DFT results

GFN1-xTB (tight binding) run on CuAu-ordered InGaP2 (P-4m2) finished: mixing energy relative to InP and GaP in the F-43m structure = -126.1 meV atom⁻¹